Relaxed structures from a DFT study of these cases:
- tris(acetylacetonato)iridium adsorbed on amorphous Si3N4 with 4.3 NH2 and 4.3 NH per nm²
- the reaction N-H* + Ir(acac)3 → N-Ir(acac)2* + Hacac (Ir(acac)3 = tris(acetylacetonato)iridium) on amorphous Si3N4 with 4.3 NH2 and 4.3 NH per nm²

They can include metastable forms and reference structures, such as a clean host or a free molecule. Learned potentials proposed many of the starting structures, and made any amorphous part.

A slab (C15H77IrN92O6Si62), relaxed in r2SCAN+rVV10 with the first 78 atoms held:
253
Lattice="14.8504 0 0 -0.2059 15.6823 0 0 0 32.5" pbc="T T F"
H 13.02 4.703 6
H 5.492 12.544 6
H 11.577 2.737 6.169
H 2.224 5.796 6.18
H 4.048 10.578 6.169
H 9.546 13.637 6.18
H 4.895 0.087 6.398
H 6.408 2.757 6.418
H 12.217 7.928 6.398
H 13.73 10.598 6.418
H 0.223 4.558 6.589
H 7.545 12.399 6.589
H 4.157 3.87 6.727
H 11.479 11.711 6.727
H 0.017 7.137 6.786
H 7.34 14.978 6.786
Si 12.192 3.86 6.898
Si 4.664 11.701 6.898
H 9.923 7.277 7.009
H 2.395 15.118 7.009
H 13.265 0.943 7.178
H 5.736 8.784 7.178
N 12.342 7.451 7.282
N 4.814 15.292 7.282
H 1.965 1.413 7.474
N 8.97 2.868 7.483
N 0.587 4.529 7.536
Si 2.178 5.07 7.478
H 9.287 9.254 7.474
N 1.441 10.709 7.483
N 7.909 12.37 7.536
Si 9.501 12.911 7.478
N 3.631 4.099 7.553
H 8.647 6.42 7.608
H 5.314 6.986 7.606
N 10.953 11.94 7.553
H 1.118 14.262 7.608
H 12.636 14.827 7.606
Si 7.124 2.7 7.714
N 10.98 4.927 7.706
Si 14.446 10.541 7.714
N 3.452 12.768 7.706
N 5.484 6.014 7.828
N 12.807 13.855 7.828
Si 10.975 6.671 7.867
Si 13.918 7.426 7.882
Si 3.447 14.512 7.867
Si 6.389 15.267 7.882
N 8.33 5.551 8.019
N 0.802 13.392 8.019
N 13.073 3.293 8.276
N 5.545 11.134 8.276
N 2.119 1.667 8.433
Si 9.514 4.366 8.401
N 9.441 9.508 8.433
Si 1.986 12.207 8.401
N 6.909 1.189 8.522
Si 13.011 1.568 8.501
N 14.232 9.03 8.522
Si 5.483 9.41 8.501
Si 4.238 5.205 8.708
Si 11.56 13.046 8.708
Si 14.318 4.451 8.774
Si 6.811 5.541 8.783
N 2.79 6.118 8.84
Si 6.79 12.292 8.774
Si 14.133 13.382 8.783
N 10.112 13.959 8.84
Si 9.845 1.893 8.914
N 6.641 3.792 8.904
Si 2.317 9.734 8.914
N 13.964 11.633 8.904
N 11.346 1.037 8.985
N 3.818 8.878 8.985
N 14.023 6.166 9.137
N 6.495 14.007 9.137
N 10.729 7.092 9.543
N 3.201 14.934 9.543
Si 3.14 1.027 9.627
N 14.386 1.173 9.568
Si 0.963 2.195 9.617
Si 10.451 8.86 9.637
N 6.853 9.006 9.561
Si 8.278 10.029 9.612
N 9.866 3.387 9.786
Si 2.896 7.545 9.838
N 2.319 11.232 9.789
Si 10.225 15.386 9.842
N 9.028 0.707 9.889
N 1.494 8.559 9.9
N 4.628 1.679 9.993
Si 5.541 3.095 10.038
N 0.449 3.793 9.997
N 11.93 9.534 9.992
Si 12.846 10.936 10.008
N 7.766 11.628 9.994
Si 7.384 1.084 10.216
Si 14.689 8.918 10.22
N 4.677 4.534 10.343
N 6.422 6.384 10.315
N 11.999 12.378 10.337
N 13.747 14.234 10.305
N 2.153 1.87 10.804
Si 13.799 6.337 10.821
N 9.446 9.689 10.811
Si 6.279 14.182 10.825
Si 14.519 0.033 10.902
Si 6.984 7.871 10.901
N 6.784 2.48 11.097
Si 11.026 6.288 11.111
N 14.012 10.295 11.142
Si 3.505 14.104 11.101
N 13.671 7.94 11.233
N 6.364 0.108 11.257
N 12.508 5.34 11.298
N 4.989 13.165 11.271
Si 10.191 3.429 11.45
Si 5.723 5.367 11.51
N 3.511 7.365 11.455
Si 2.652 11.261 11.451
Si 13.076 13.193 11.486
N 10.834 15.204 11.467
Si 4.933 1.016 11.613
Si 0.702 4.337 11.623
N 0.396 5.974 11.592
N 8.417 7.31 11.636
Si 12.294 8.914 11.631
Si 8.021 12.167 11.618
N 7.725 13.808 11.598
N 0.91 15.148 11.609
N 9.949 5.11 11.726
N 11.715 2.664 11.844
N 4.177 10.496 11.81
N 2.443 12.937 11.758
N 11.084 7.718 12.148
N 3.554 15.516 12.145
N 2.306 4.327 12.246
N 9.627 12.141 12.228
N 13.689 0.729 12.282
Si 11.935 0.947 12.286
Si 2.69 2.66 12.26
N 6.147 8.581 12.264
Si 4.401 8.785 12.265
Si 9.977 10.464 12.278
N 14.516 12.579 12.326
Si 12.728 3.985 12.411
N 7.164 4.753 12.374
Si 8.525 5.777 12.422
Si 5.203 11.812 12.39
Si 1.008 13.62 12.415
N 9.087 2.656 12.506
Si 7.451 3.072 12.536
Si 3.101 5.921 12.541
H 0.522 6.477 12.463
N 1.555 10.518 12.534
Si 10.428 13.729 12.523
H 7.843 14.287 12.483
N 4.34 2.338 12.578
N 14.397 3.462 12.581
Si -0.09 10.887 12.566
N 6.866 11.295 12.58
N 11.626 10.154 12.694
Si 2.143 0.117 12.847
H 12.073 11.059 12.815
N 12.067 13.348 12.85
N 4.753 5.658 12.894
Si 9.465 7.94 12.863
H 1.939 9.796 13.136
Si 14.69 1.883 13.242
Si 7.148 9.709 13.23
N 1.615 1.7 13.307
H 9.515 2.125 13.258
N 8.917 9.52 13.331
H 4.822 2.649 13.414
H 5.1 5.215 13.731
H 12.471 13.298 13.769
N 11.332 0.925 13.918
N 2.162 6.474 13.857
N 9.031 6.603 13.885
N 3.768 8.78 13.885
N 9.528 14.279 13.865
N 1.462 14.478 13.87
N 6.75 2.504 14.028
N 12.175 4.532 13.953
N 14.18 10.173 14.007
N 4.763 12.374 13.956
H 12.05 5.529 14.057
H 2.095 7.442 14.126
H 3.826 12.727 14.09
H 6.826 1.507 14.201
H 13.209 10.035 14.236
H 9.498 15.242 14.16
H 1.542 5.853 14.348
H 11.558 0.081 14.433
H 11.762 1.688 14.435
H 3.978 7.946 14.421
H 4.144 9.57 14.4
H 8.982 13.638 14.416
H 9.664 6.169 14.543
H 5.054 11.799 14.736
H 1.94 14.137 14.692
N 14.049 1.856 14.845
H 7.103 2.991 14.843
H 12.616 4.132 14.768
N 6.498 9.644 14.834
H -0.072 10.178 14.819
H 4.826 15.069 14.77
H 13.922 14.18 14.865
H 1.821 3.722 15.108
H 6.315 8.7 15.152
H 14.045 0.933 15.27
H 4.504 2.019 15.514
H 14.597 2.426 15.484
H 3.499 4.083 15.508
H 7.112 10.08 15.512
H 13.396 12.675 15.672
C 13.549 13.747 15.796
C 4.956 15.205 15.848
C 2.553 3.735 15.921
H 6.058 0.126 16.007
H 12.589 14.214 16.044
C 3.754 1.557 16.143
H 5.093 14.225 16.299
C 3.966 0.208 16.443
C 2.656 2.349 16.481
H 2.207 4.428 16.688
O 0.143 15.245 16.832
C 14.54 14.053 16.876
O 1.667 2.01 17.22
O 3.015 15.149 17.17
H 14.393 12.106 17.68
C 0.019 13.068 17.813
Ir 1.667 0.243 18.179
C 0.86 13.197 18.924
O 0.067 0.903 19.189
O 1.504 14.243 19.267
O 3.036 0.979 19.44
H 0.499 11.153 19.527
C 1.061 12.028 19.845
H 2.123 11.783 19.889
H 13.161 2.578 20.121
C 0.193 1.596 20.252
C 2.698 1.666 20.461
H 4.521 2.75 20.633
C 1.394 1.974 20.864
C 13.737 2.018 20.86
H 0.754 12.307 20.855
H 13.153 1.132 21.115
C 3.862 2.159 21.271
H 4.441 1.305 21.625
H 1.302 2.569 21.762
H 13.874 2.627 21.75
H 3.547 2.759 22.121

A slab (H56N92Si62), relaxed in r2SCAN+rVV10 with the first 78 atoms held:
210
Lattice="14.8504 0 0 -0.2059 15.6823 0 0 0 32.5" pbc="T T F"
H 13.02 4.703 6
H 5.492 12.544 6
H 11.577 2.737 6.169
H 2.224 5.796 6.18
H 4.048 10.578 6.169
H 9.546 13.637 6.18
H 4.895 0.087 6.398
H 6.408 2.757 6.418
H 12.217 7.928 6.398
H 13.73 10.598 6.418
H 0.223 4.558 6.589
H 7.545 12.399 6.589
H 4.157 3.87 6.727
H 11.479 11.711 6.727
H 0.017 7.137 6.786
H 7.34 14.978 6.786
Si 12.192 3.86 6.898
Si 4.664 11.701 6.898
H 9.923 7.277 7.009
H 2.395 15.118 7.009
H 13.265 0.943 7.178
H 5.736 8.784 7.178
N 12.342 7.451 7.282
N 4.814 15.292 7.282
H 1.965 1.413 7.474
N 8.97 2.868 7.483
N 0.587 4.529 7.536
Si 2.178 5.07 7.478
H 9.287 9.254 7.474
N 1.441 10.709 7.483
N 7.909 12.37 7.536
Si 9.501 12.911 7.478
N 3.631 4.099 7.553
H 8.647 6.42 7.608
H 5.314 6.986 7.606
N 10.953 11.94 7.553
H 1.118 14.262 7.608
H 12.636 14.827 7.606
Si 7.124 2.7 7.714
N 10.98 4.927 7.706
Si 14.446 10.541 7.714
N 3.452 12.768 7.706
N 5.484 6.014 7.828
N 12.807 13.855 7.828
Si 10.975 6.671 7.867
Si 13.918 7.426 7.882
Si 3.447 14.512 7.867
Si 6.389 15.267 7.882
N 8.33 5.551 8.019
N 0.802 13.392 8.019
N 13.073 3.293 8.276
N 5.545 11.134 8.276
N 2.119 1.667 8.433
Si 9.514 4.366 8.401
N 9.441 9.508 8.433
Si 1.986 12.207 8.401
N 6.909 1.189 8.522
Si 13.011 1.568 8.501
N 14.232 9.03 8.522
Si 5.483 9.41 8.501
Si 4.238 5.205 8.708
Si 11.56 13.046 8.708
Si 14.318 4.451 8.774
Si 6.811 5.541 8.783
N 2.79 6.118 8.84
Si 6.79 12.292 8.774
Si 14.133 13.382 8.783
N 10.112 13.959 8.84
Si 9.845 1.893 8.914
N 6.641 3.792 8.904
Si 2.317 9.734 8.914
N 13.964 11.633 8.904
N 11.346 1.037 8.985
N 3.818 8.878 8.985
N 14.023 6.166 9.137
N 6.495 14.007 9.137
N 10.729 7.092 9.543
N 3.201 14.934 9.543
Si 3.138 1.026 9.629
N 14.388 1.171 9.562
Si 0.963 2.195 9.617
Si 10.451 8.861 9.638
N 6.855 9.007 9.561
Si 8.279 10.031 9.612
N 9.845 3.395 9.784
Si 2.897 7.545 9.84
N 2.325 11.231 9.79
Si 10.225 15.386 9.843
N 9.029 0.71 9.894
N 1.494 8.558 9.899
N 4.624 1.682 9.998
Si 5.542 3.095 10.038
N 0.448 3.792 9.998
N 11.93 9.534 9.989
Si 12.845 10.936 10.009
N 7.771 11.632 9.993
Si 7.383 1.085 10.215
Si 14.688 8.914 10.219
N 4.678 4.534 10.343
N 6.424 6.384 10.316
N 12 12.379 10.341
N 13.747 14.234 10.304
N 2.149 1.866 10.809
Si 13.803 6.331 10.823
N 9.448 9.694 10.812
Si 6.282 14.183 10.825
Si 14.514 0.037 10.9
Si 6.989 7.87 10.899
N 6.787 2.481 11.095
Si 11.036 6.288 11.117
N 14.008 10.288 11.143
Si 3.509 14.1 11.096
N 13.67 7.934 11.229
N 6.364 0.11 11.255
N 12.514 5.328 11.299
N 4.993 13.163 11.265
Si 10.18 3.429 11.436
Si 5.723 5.367 11.51
N 3.511 7.364 11.458
Si 2.657 11.26 11.454
Si 13.084 13.191 11.488
N 10.839 15.208 11.468
Si 4.932 1.013 11.613
Si 0.7 4.33 11.628
N 0.396 5.967 11.6
N 8.427 7.304 11.627
Si 12.3 8.918 11.63
Si 8.03 12.174 11.617
N 7.729 13.813 11.598
N 0.899 15.149 11.617
N 11.702 2.654 11.77
N 9.97 5.106 11.765
N 4.182 10.5 11.827
N 2.446 12.937 11.756
N 11.086 7.724 12.143
N 3.554 15.511 12.138
N 2.306 4.32 12.244
N 9.636 12.152 12.232
N 13.681 0.744 12.269
Si 11.94 0.958 12.261
Si 2.695 2.657 12.265
N 6.155 8.579 12.265
Si 4.406 8.783 12.271
Si 9.983 10.473 12.277
N 14.524 12.572 12.315
Si 12.728 3.937 12.379
N 7.167 4.752 12.375
Si 8.525 5.779 12.43
Si 5.213 11.82 12.394
Si 1.008 13.617 12.414
N 9.088 2.673 12.516
Si 7.445 3.069 12.54
Si 3.102 5.915 12.544
H 0.527 6.464 12.474
N 1.558 10.513 12.531
Si 10.445 13.737 12.529
H 7.847 14.29 12.485
N 4.345 2.335 12.582
N 14.39 3.445 12.58
Si -0.087 10.881 12.563
N 6.874 11.296 12.575
N 11.63 10.158 12.69
Si 2.151 0.107 12.839
H 12.078 11.06 12.827
N 4.754 5.656 12.895
Si 9.469 7.951 12.852
N 12.085 13.349 12.861
H 1.935 9.782 13.125
H 9.491 2.052 13.206
Si 7.153 9.713 13.226
N 1.636 1.691 13.322
Si 14.715 1.869 13.267
N 8.922 9.526 13.328
H 4.8 2.599 13.449
H 5.088 5.186 13.724
H 12.511 13.376 13.774
N 11.337 1.034 13.895
N 2.152 6.451 13.858
N 9.01 6.628 13.886
N 3.779 8.763 13.893
N 9.547 14.313 13.858
N 1.48 14.467 13.872
N 6.75 2.491 14.026
N 12.198 4.246 14.001
N 14.185 10.16 14
N 4.797 12.418 13.953
H 11.367 4.814 14.102
H 3.879 12.823 14.067
H 9.554 15.279 14.146
H 6.809 1.495 14.203
H 2.12 7.403 14.181
H 13.211 10.047 14.234
H 11.512 1.952 14.301
H 1.604 5.797 14.39
H 4.007 7.925 14.416
H 4.157 9.549 14.412
H 11.606 0.303 14.54
H 9.03 13.687 14.452
H 12.913 4.551 14.648
H 9.578 6.247 14.628
H 2.041 14.083 14.618
H 5.045 11.837 14.742
H 7.08 2.98 14.848
N 6.499 9.655 14.829
H -0.076 10.197 14.817
N 14.3 1.766 14.923
H 13.383 1.486 15.225
H 6.338 8.711 15.161
H 0.166 1.36 15.505
H 7.099 10.117 15.503

A slab (C10H69IrN92O4Si62), relaxed in r2SCAN+rVV10 with the first 78 atoms held:
238
Lattice="14.8504 0 0 -0.2059 15.6823 0 0 0 32.5" pbc="T T F"
H 13.02 4.703 6
H 5.492 12.544 6
H 11.577 2.737 6.169
H 2.224 5.796 6.18
H 4.048 10.578 6.169
H 9.546 13.637 6.18
H 4.895 0.087 6.398
H 6.408 2.757 6.418
H 12.217 7.928 6.398
H 13.73 10.598 6.418
H 0.223 4.558 6.589
H 7.545 12.399 6.589
H 4.157 3.87 6.727
H 11.479 11.711 6.727
H 0.017 7.137 6.786
H 7.34 14.978 6.786
Si 12.192 3.86 6.898
Si 4.664 11.701 6.898
H 9.923 7.277 7.009
H 2.395 15.118 7.009
H 13.265 0.943 7.178
H 5.736 8.784 7.178
N 12.342 7.451 7.282
N 4.814 15.292 7.282
H 1.965 1.413 7.474
N 8.97 2.868 7.483
N 0.587 4.529 7.536
Si 2.178 5.07 7.478
H 9.287 9.254 7.474
N 1.441 10.709 7.483
N 7.909 12.37 7.536
Si 9.501 12.911 7.478
N 3.631 4.099 7.553
H 8.647 6.42 7.608
H 5.314 6.986 7.606
N 10.953 11.94 7.553
H 1.118 14.262 7.608
H 12.636 14.827 7.606
Si 7.124 2.7 7.714
N 10.98 4.927 7.706
Si 14.446 10.541 7.714
N 3.452 12.768 7.706
N 5.484 6.014 7.828
N 12.807 13.855 7.828
Si 10.975 6.671 7.867
Si 13.918 7.426 7.882
Si 3.447 14.512 7.867
Si 6.389 15.267 7.882
N 8.33 5.551 8.019
N 0.802 13.392 8.019
N 13.073 3.293 8.276
N 5.545 11.134 8.276
N 2.119 1.667 8.433
Si 9.514 4.366 8.401
N 9.441 9.508 8.433
Si 1.986 12.207 8.401
N 6.909 1.189 8.522
Si 13.011 1.568 8.501
N 14.232 9.03 8.522
Si 5.483 9.41 8.501
Si 4.238 5.205 8.708
Si 11.56 13.046 8.708
Si 14.318 4.451 8.774
Si 6.811 5.541 8.783
N 2.79 6.118 8.84
Si 6.79 12.292 8.774
Si 14.133 13.382 8.783
N 10.112 13.959 8.84
Si 9.845 1.893 8.914
N 6.641 3.792 8.904
Si 2.317 9.734 8.914
N 13.964 11.633 8.904
N 11.346 1.037 8.985
N 3.818 8.878 8.985
N 14.023 6.166 9.137
N 6.495 14.007 9.137
N 10.729 7.092 9.543
N 3.201 14.934 9.543
Si 3.14 1.027 9.627
N 14.389 1.171 9.561
Si 0.964 2.196 9.617
Si 10.451 8.86 9.638
N 6.855 9.005 9.562
Si 8.279 10.031 9.612
N 9.842 3.394 9.782
Si 2.896 7.544 9.842
N 2.324 11.232 9.791
Si 10.228 15.387 9.843
N 9.03 0.708 9.892
N 1.494 8.56 9.901
N 4.626 1.681 10
Si 5.544 3.094 10.038
N 0.444 3.791 10.002
N 11.93 9.534 9.992
Si 12.846 10.936 10.01
N 7.769 11.631 9.995
Si 7.384 1.083 10.215
Si 14.688 8.915 10.219
N 4.679 4.533 10.343
N 6.426 6.382 10.317
N 12.001 12.379 10.342
N 13.747 14.234 10.304
N 2.154 1.868 10.803
Si 13.803 6.334 10.823
N 9.447 9.693 10.813
Si 6.283 14.183 10.827
Si 14.517 0.036 10.898
Si 6.99 7.869 10.9
N 6.791 2.481 11.092
Si 11.036 6.287 11.114
N 14.011 10.291 11.142
Si 3.509 14.101 11.099
N 13.67 7.937 11.233
N 6.363 0.11 11.256
N 12.512 5.331 11.287
N 4.993 13.163 11.269
Si 10.185 3.423 11.433
Si 5.728 5.363 11.509
N 3.508 7.363 11.462
Si 2.657 11.259 11.455
Si 13.083 13.192 11.488
N 10.844 15.208 11.466
Si 4.931 1.012 11.616
Si 0.699 4.34 11.63
N 0.401 5.977 11.594
N 8.427 7.302 11.63
Si 12.297 8.915 11.631
Si 8.029 12.175 11.619
N 7.729 13.813 11.599
N 0.902 15.146 11.611
N 11.709 2.648 11.753
N 9.97 5.104 11.759
N 4.181 10.496 11.825
N 2.448 12.936 11.763
N 11.086 7.721 12.145
N 3.552 15.512 12.142
N 2.308 4.322 12.236
N 9.636 12.152 12.235
N 13.691 0.743 12.271
Si 11.943 0.961 12.266
Si 2.693 2.66 12.26
N 6.155 8.578 12.265
Si 4.406 8.781 12.271
Si 9.982 10.473 12.278
N 14.525 12.574 12.318
Si 12.71 3.949 12.38
N 7.17 4.746 12.378
Si 8.528 5.774 12.429
Si 5.211 11.816 12.394
Si 1.01 13.619 12.414
N 9.096 2.663 12.511
Si 7.455 3.062 12.534
Si 3.105 5.912 12.549
H 0.541 6.467 12.472
N 1.559 10.515 12.536
Si 10.445 13.741 12.529
H 7.864 14.292 12.484
N 4.345 2.336 12.587
N 14.379 3.472 12.587
Si -0.087 10.883 12.562
N 6.872 11.296 12.577
N 11.629 10.157 12.693
Si 2.143 0.116 12.835
H 12.078 11.06 12.823
N 4.761 5.656 12.894
Si 9.468 7.948 12.854
N 12.085 13.346 12.863
H 1.929 9.772 13.12
Si 14.694 1.902 13.242
H 9.508 2.072 13.223
Si 7.153 9.713 13.226
N 1.619 1.698 13.3
N 8.921 9.525 13.329
H 4.795 2.591 13.459
H 5.106 5.194 13.723
H 12.512 13.378 13.775
N 9.528 14.34 13.836
N 11.366 1.025 13.909
N 2.15 6.421 13.869
N 9.012 6.623 13.887
N 3.784 8.756 13.896
N 1.471 14.476 13.876
N 6.772 2.463 14.022
N 12.139 4.273 13.97
N 14.185 10.161 14.002
N 4.782 12.396 13.96
H 11.325 4.864 14.057
H 3.846 12.758 14.077
H 6.863 1.462 14.166
H 2.159 7.353 14.249
H 13.211 10.062 14.237
H 9.652 15.289 14.161
H 11.622 1.927 14.312
H 1.683 5.727 14.434
H 4.03 7.92 14.414
H 4.16 9.544 14.413
H 11.731 0.31 14.528
H 9.119 13.709 14.505
H 12.859 4.512 14.64
H 9.579 6.239 14.628
H 14.397 6.833 14.574
H 2.063 14.096 14.601
H 5.048 11.805 14.737
H 7.157 2.928 14.836
N 6.502 9.653 14.832
H -0.077 10.222 14.819
N 14.221 1.744 14.904
H 14.294 0.745 15.125
H 6.343 8.708 15.161
H 12.921 6.809 15.517
H 7.109 10.11 15.502
O 14.546 4.545 15.623
C 14.012 6.827 15.593
H 4.309 4.004 15.675
H 14.3 7.747 16.098
H 5.136 2.547 16.28
C 14.482 5.609 16.34
Ir 0.171 2.714 16.358
O 2.029 3.381 16.36
C 4.345 3.267 16.479
C 3.011 2.596 16.605
C 2.938 1.253 16.977
H 1.087 14.116 16.988
H 3.885 0.75 17.119
O 0.582 0.888 17.064
C 1.786 0.488 17.194
H 4.574 3.799 17.406
H 2.739 14.395 17.6
C 1.709 14.741 17.63
C 14.756 5.717 17.703
H 14.663 6.706 18.13
O 0.383 3.459 18.287
C 0.246 4.683 18.588
H 1.329 14.638 18.649
C 0.464 5 20.041
H 1.48 4.718 20.323
H 0.308 6.053 20.264
H 14.636 4.396 20.647

A slab (C10H69IrN92O4Si62), relaxed in r2SCAN+rVV10 with the first 78 atoms held:
238
Lattice="14.8504 0 0 -0.2059 15.6823 0 0 0 32.5" pbc="T T F"
H 13.02 4.703 6
H 5.492 12.544 6
H 11.577 2.737 6.169
H 2.224 5.796 6.18
H 4.048 10.578 6.169
H 9.546 13.637 6.18
H 4.895 0.087 6.398
H 6.408 2.757 6.418
H 12.217 7.928 6.398
H 13.73 10.598 6.418
H 0.223 4.558 6.589
H 7.545 12.399 6.589
H 4.157 3.87 6.727
H 11.479 11.711 6.727
H 0.017 7.137 6.786
H 7.34 14.978 6.786
Si 12.192 3.86 6.898
Si 4.664 11.701 6.898
H 9.923 7.277 7.009
H 2.395 15.118 7.009
H 13.265 0.943 7.178
H 5.736 8.784 7.178
N 12.342 7.451 7.282
N 4.814 15.292 7.282
H 1.965 1.413 7.474
N 8.97 2.868 7.483
N 0.587 4.529 7.536
Si 2.178 5.07 7.478
H 9.287 9.254 7.474
N 1.441 10.709 7.483
N 7.909 12.37 7.536
Si 9.501 12.911 7.478
N 3.631 4.099 7.553
H 8.647 6.42 7.608
H 5.314 6.986 7.606
N 10.953 11.94 7.553
H 1.118 14.262 7.608
H 12.636 14.827 7.606
Si 7.124 2.7 7.714
N 10.98 4.927 7.706
Si 14.446 10.541 7.714
N 3.452 12.768 7.706
N 5.484 6.014 7.828
N 12.807 13.855 7.828
Si 10.975 6.671 7.867
Si 13.918 7.426 7.882
Si 3.447 14.512 7.867
Si 6.389 15.267 7.882
N 8.33 5.551 8.019
N 0.802 13.392 8.019
N 13.073 3.293 8.276
N 5.545 11.134 8.276
N 2.119 1.667 8.433
Si 9.514 4.366 8.401
N 9.441 9.508 8.433
Si 1.986 12.207 8.401
N 6.909 1.189 8.522
Si 13.011 1.568 8.501
N 14.232 9.03 8.522
Si 5.483 9.41 8.501
Si 4.238 5.205 8.708
Si 11.56 13.046 8.708
Si 14.318 4.451 8.774
Si 6.811 5.541 8.783
N 2.79 6.118 8.84
Si 6.79 12.292 8.774
Si 14.133 13.382 8.783
N 10.112 13.959 8.84
Si 9.845 1.893 8.914
N 6.641 3.792 8.904
Si 2.317 9.734 8.914
N 13.964 11.633 8.904
N 11.346 1.037 8.985
N 3.818 8.878 8.985
N 14.023 6.166 9.137
N 6.495 14.007 9.137
N 10.729 7.092 9.543
N 3.201 14.934 9.543
Si 3.14 1.026 9.626
N 14.388 1.171 9.561
Si 0.964 2.196 9.617
Si 10.451 8.861 9.638
N 6.855 9.007 9.562
Si 8.279 10.032 9.612
N 9.841 3.394 9.783
Si 2.896 7.544 9.843
N 2.324 11.232 9.791
Si 10.227 15.387 9.844
N 9.03 0.709 9.894
N 1.494 8.559 9.901
N 4.627 1.679 9.995
Si 5.542 3.094 10.037
N 0.444 3.792 10.002
N 11.93 9.534 9.991
Si 12.846 10.936 10.009
N 7.77 11.631 9.994
Si 7.383 1.082 10.215
Si 14.688 8.915 10.219
N 4.679 4.534 10.343
N 6.425 6.383 10.316
N 12.001 12.379 10.342
N 13.746 14.234 10.304
N 2.154 1.867 10.803
Si 13.804 6.334 10.823
N 9.448 9.694 10.813
Si 6.283 14.181 10.826
Si 14.517 0.036 10.898
Si 6.99 7.87 10.9
N 6.786 2.479 11.095
Si 11.037 6.288 11.114
N 14.011 10.291 11.142
Si 3.508 14.101 11.099
N 13.67 7.937 11.233
N 6.363 0.108 11.255
N 12.513 5.331 11.287
N 4.992 13.163 11.268
Si 10.184 3.424 11.434
Si 5.728 5.364 11.509
N 3.509 7.362 11.463
Si 2.657 11.259 11.455
Si 13.082 13.193 11.488
N 10.844 15.207 11.467
Si 4.932 1.012 11.612
Si 0.7 4.34 11.629
N 0.402 5.977 11.594
N 8.428 7.303 11.628
Si 12.297 8.916 11.631
Si 8.03 12.174 11.618
N 7.728 13.812 11.599
N 0.902 15.146 11.611
N 11.708 2.649 11.756
N 9.972 5.104 11.759
N 4.181 10.497 11.828
N 2.448 12.936 11.763
N 11.086 7.721 12.145
N 3.551 15.513 12.139
N 2.308 4.322 12.236
N 9.636 12.153 12.234
N 13.692 0.744 12.272
Si 11.943 0.961 12.268
Si 2.692 2.66 12.261
N 6.155 8.578 12.266
Si 4.406 8.781 12.272
Si 9.983 10.473 12.278
N 14.524 12.574 12.318
Si 12.711 3.949 12.381
N 7.172 4.749 12.372
Si 8.529 5.776 12.427
Si 5.212 11.818 12.394
Si 1.009 13.619 12.414
N 9.094 2.667 12.515
Si 7.454 3.066 12.534
Si 3.106 5.911 12.55
H 0.543 6.468 12.47
N 1.558 10.514 12.535
Si 10.445 13.741 12.53
H 7.861 14.293 12.483
N 4.341 2.331 12.584
N 14.38 3.471 12.586
Si -0.087 10.883 12.562
N 6.873 11.296 12.575
N 11.63 10.157 12.693
Si 2.144 0.116 12.835
H 12.078 11.06 12.823
N 4.761 5.65 12.895
Si 9.469 7.949 12.853
N 12.085 13.35 12.864
H 1.928 9.772 13.121
Si 14.695 1.901 13.242
H 9.505 2.065 13.22
Si 7.153 9.712 13.226
N 1.62 1.698 13.3
N 8.922 9.525 13.329
H 4.821 2.644 13.419
H 5.101 5.196 13.73
H 12.512 13.371 13.776
N 9.53 14.332 13.841
N 11.362 1.022 13.908
N 2.15 6.421 13.869
N 9.011 6.624 13.885
N 3.783 8.756 13.897
N 1.47 14.477 13.876
N 6.758 2.485 14.025
N 12.147 4.275 13.973
N 14.185 10.161 14.002
N 4.79 12.405 13.958
H 11.335 4.868 14.066
H 3.862 12.786 14.075
H 6.796 1.481 14.166
H 2.16 7.354 14.248
H 13.21 10.063 14.237
H 9.631 15.282 14.168
H 11.625 1.919 14.318
H 1.681 5.728 14.432
H 4.029 7.92 14.415
H 4.159 9.545 14.414
H 11.71 0.298 14.525
H 9.081 13.7 14.484
H 12.871 4.51 14.641
H 9.578 6.24 14.627
H 14.425 6.814 14.572
H 2.057 14.099 14.606
H 5.05 11.82 14.74
H 7.171 2.925 14.839
N 6.502 9.653 14.831
H -0.077 10.224 14.818
N 14.223 1.74 14.904
H 14.281 0.739 15.123
H 6.341 8.709 15.159
H 12.946 6.815 15.513
H 7.109 10.109 15.503
H 4.731 2.917 15.635
O 14.58 4.536 15.623
C 14.038 6.817 15.591
H 14.337 7.735 16.094
C 14.486 5.595 16.344
Ir 0.149 2.696 16.377
O 2.019 3.332 16.462
C 4.334 3.15 16.628
H 4.268 4.233 16.725
C 2.973 2.537 16.774
H 1.04 14.08 17.039
O 0.493 0.865 17.101
C 2.854 1.206 17.177
C 1.682 0.455 17.321
H 3.782 0.695 17.396
H 5.03 2.75 17.364
C 14.706 5.695 17.718
C 1.556 14.708 17.768
H 2.583 14.37 17.885
H 14.599 6.683 18.145
O 0.292 3.432 18.313
C 0.153 4.656 18.612
H 1.031 14.597 18.719
C 0.326 4.97 20.072
H 0.053 5.996 20.309
H 1.368 4.806 20.354
H 14.572 4.282 20.663
